DFT results

Calculations on Si(111) with a full top-site H termination (one H per top Si atom) after adsorbing 6.9 H per nm² (1.15 nm² surface cell) with r²SCAN+rVV10 (remark: a rebuilt layer, which a real surface needn't reach; from a provisional projection) yield a baseline mean ICOHP per surviving Si–Si back bond, prior to modification, surface Si that goes on to bond 1 added H of -5.54 eV and an avg. ICOHP (Si–Si back bonds, intact), after modification, surface Si bound to 1 added H of -5.63 eV.